First-principles data

According to HSE06, GdScCu4 (#11) has a density of states within about 0.4 eV of the Fermi level of 0.526 states/eV per atom, a spin polarisation near the Fermi level of 2.66 % and a largest spin moment on one atom of 7.185 μB.

At the PBEsol level, Ta3NbFe4Co4Ga4 (#215) (at 4 gigapascals) shows a volume of 12.4 Å³ per atom.

At the PBEsol level, CsVAs2Se7 (#5) shows a computed band gap of 0.00 eV.

At the r2SCAN-L level, Co2Ni2AgAl5 (#10) shows a density of states within about 0.2 eV of the Fermi level of 0.499 states/eV per atom.

At the PBEsol level, HfZrGe2O8 (#12) (remark: without LO-TO splitting) shows a highest zone-center phonon of 791 cm⁻¹.

According to HSE06, K6H2ClF3 (#8) has an elastic Debye temperature of 290.9 K.

At the MACE-MPA-0 (machine-learned potential) level, Ti6Co5Ir (#71) shows a lowest optical phonon at the zone centre (negative if imaginary) of 70.88 cm⁻¹.

At the HISS level, Pd2NiSn4 (#166) (uniaxial strain ∥ [1-100]: +1.5%) shows a volume of 19.9 Å³ per atom.